Simulation summary

Calculations on an isolated system of one neutral silicon atom and one neutral sulfur atom (lowest electronic state found, head-on collision, by centre-of-mass energy) with scalar-relativistic LDA (remark: not checked against measurements) yield a distance of closest approach (at 1000 eV) of 0.4144 Å and a distance of closest approach (at 3000 eV) of 0.2502 Å. With scalar-relativistic ωB97M-V, we obtain for an isolated system of one neutral tin atom and one neutral iridium atom (lowest electronic state found, head-on collision, by centre-of-mass energy) (remark: not checked against measurements) a distance of closest approach (at 1000 eV) of 0.752 Å and a distance of closest approach (at 3000 eV) of 0.555 Å. With scalar-relativistic MP2, we obtain for an isolated pair of neutral Fe and Hf atoms (lowest electronic state found, head-on collision, by centre-of-mass energy) (remark: not checked against measurements; lacks spin-orbit coupling, which matters here; less sure, as one determinant describes the pair poorly) a distance of closest approach (at 100 eV) of 1.023 Å. With scalar-relativistic ωB97M-V, we obtain for an isolated system of one neutral lithium atom and one neutral thallium atom (lowest electronic state found, head-on collision, by centre-of-mass energy) (remark: not checked against measurements) a distance of closest approach (at 300 eV) of 0.560 Å, a distance of closest approach (at 1000 eV) of 0.3642 Å and a distance of closest approach (at 3000 eV) of 0.2269 Å. With scalar-relativistic CCSD(T), we obtain for an isolated pair of neutral C and Hg atoms (lowest electronic state found, head-on collision, by centre-of-mass energy) (remark: not checked against measurements) a distance of closest approach (at 1 eV) of 1.709 Å, a distance of closest approach (at 3 eV) of 1.569 Å, a distance of closest approach (at 10 eV) of 1.357 Å, a distance of closest approach (at 30 eV) of 1.130 Å, a distance of closest approach (at 100 eV) of 0.877 Å and a distance of closest approach (at 300 eV) of 0.667 Å. With scalar-relativistic Hartree-Fock, we obtain for an isolated system of one neutral zinc atom and one neutral xenon atom (lowest electronic state found, head-on collision, by centre-of-mass energy) (remark: not checked against measurements) a distance of closest approach (at 1 eV) of 2.771 Å, a distance of closest approach (at 3 eV) of 2.269 Å, a distance of closest approach (at 10 eV) of 1.808 Å, a distance of closest approach (at 30 eV) of 1.462 Å, a distance of closest approach (at 100 eV) of 1.137 Å and a distance of closest approach (at 300 eV) of 0.892 Å. Calculations on an isolated pair of neutral C and Si atoms (lowest electronic state found, head-on collision, by centre-of-mass energy) with scalar-relativistic r2SCAN (remark: not checked against measurements) yield a distance of closest approach (at 1000 eV) of 0.2885 Å and a distance of closest approach (at 3000 eV) of 0.1603 Å. With scalar-relativistic r2SCAN, we obtain for an isolated system of one neutral magnesium atom and one neutral manganese atom (lowest electronic state found, head-on collision, by centre-of-mass energy) (remark: not checked against measurements) a distance of closest approach (at 1000 eV) of 0.4244 Å and a distance of closest approach (at 3000 eV) of 0.277 Å. With scalar-relativistic ωB97M-V, we obtain for an isolated pair of neutral Re and Hg atoms (lowest electronic state found, head-on collision, by centre-of-mass energy) (remark: not checked against measurements; lacks spin-orbit coupling, which matters here) a distance of closest approach (at 1 eV) of 2.420 Å, a distance of closest approach (at 3 eV) of 2.168 Å, a distance of closest approach (at 10 eV) of 1.870 Å, a distance of closest approach (at 30 eV) of 1.582 Å and a distance of closest approach (at 100 eV) of 1.273 Å. Calculations on an isolated pair of neutral Y and Mo atoms (lowest electronic state found, head-on collision, by centre-of-mass energy) with scalar-relativistic ωB97M-V (remark: not checked against measurements) yield a distance of closest approach (at 1 eV) of 1.856 Å, a distance of closest approach (at 3 eV) of 1.755 Å, a distance of closest approach (at 10 eV) of 1.583 Å, a distance of closest approach (at 30 eV) of 1.386 Å, a distance of closest approach (at 100 eV) of 1.139 Å and a distance of closest approach (at 300 eV) of 0.907 Å. With scalar-relativistic PBE0, we obtain for an isolated system of one neutral manganese atom and one neutral barium atom (lowest electronic state found, head-on collision, by centre-of-mass energy) (remark: not checked against measurements) a distance of closest approach (at 1 eV) of 2.238 Å, a distance of closest approach (at 3 eV) of 1.909 Å, a distance of closest approach (at 10 eV) of 1.626 Å, a distance of closest approach (at 30 eV) of 1.368 Å, a distance of closest approach (at 100 eV) of 1.093 Å and a distance of closest approach (at 300 eV) of 0.861 Å. With scalar-relativistic CCSD(T), we obtain for an isolated system of one neutral sulfur atom and one neutral argon atom (lowest electronic state found, head-on collision, by centre-of-mass energy) (remark: not checked against measurements) a distance of closest approach (at 1 eV) of 2.339 Å, a distance of closest approach (at 3 eV) of 1.782 Å, a distance of closest approach (at 10 eV) of 1.471 Å, a distance of closest approach (at 30 eV) of 1.223 Å, a distance of closest approach (at 100 eV) of 0.957 Å and a distance of closest approach (at 300 eV) of 0.685 Å.